[HSE06 + spin-orbit coupling] interface of GaP₀.₁₈₇₅As₀.₈₁₂₅ with AlAs (substrate: GaAs(001)): band offset CBM(second layer) − CBM(first layer) = -0.0131 eV, band offset VBM(first layer) − VBM(second layer) = 0.525 eV, calculated band gap of the first layer = 1.46 eV, calculated band gap of the second layer = 1.97 eV